Formula; Symmetry; Functional; Result
Tl4Cs9O3; I23; DFT-r2SCAN; net spin moment μS from a spin-orbit calculation 0.00 μB per formula unit
Y2SrK7B15O30; R32; DFT-r2SCAN; "distance to the convex hull 1 meV per atom; cohesive energy Ec 6.27 eV atom⁻¹; mass density 2.56 g/cm³"